Calculated properties

tetragonal MgY2ScC in P4/mmm; hybrid DFT (HSE06); formation enthalpy: -0.36 eV atom⁻¹